First-principles data

Crystal, Space group, Case, Functional, Remark, Result
ordered AlSb₀.₅As₀.₅, P-4m2, "Ni in an interstitial position (Niᵢ), atomically ordered alloy", DFT-HSE06, a lower state may be missing; this method missed its lab check, highest stable charge 1 e; lowest stable charge 0.00 e
luzonite-type Ga₀.₇₅Al₀.₂₅As, -, "Mg in an interstitial position (Mgᵢ), atomically ordered alloy", r²SCAN with HSE06 band edges, a further charge may be stable; a lower state may be missing, highest stable charge 2 e
Ge4SeS3, P-1, "Sb on S's site, an ordered alloy, on the 2i site with 3 Ge neighbours at a mean 2.44 Å", r²SCAN+rVV10 with HSE06 band edges, a further charge may be stable; this method missed its lab check, highest stable charge 1 e; lowest stable charge -1 e
GaSb, -, Ga-site Be (Be_Ga), r²SCAN+rVV10 with HSE06 band edges, this method missed its lab check, highest stable charge 0.00 e; lowest stable charge -1 e
ordered Ga₀.₂₅Al₀.₇₅P, P-43m, "Si in an interstitial position (Siᵢ), atomically ordered alloy", r²SCAN with HSE06 band edges, a lower state may be missing; the guest may have taken a host atom's site; a further charge may be stable, highest stable charge 4 e
ordered In₀.₅Al₀.₅P, P-4m2, Ta in an interstitial position (Taᵢ), DD-RSH-CAM, a lower state may be missing; a charge may not be stable; a further charge may be stable; this method missed its lab check, highest stable charge 5 e; lowest stable charge -1 e
hexagonal GeO₂, -, Ge-site Pb (Pb_Ge), r²SCAN with HSE06 band edges, -, highest stable charge 1 e; lowest stable charge -2 e
Pb2ZrTiO6, R3m, Ni on Ti's site, DD-RSH-CAM, this method missed its lab check, highest stable charge 2 e; lowest stable charge -2 e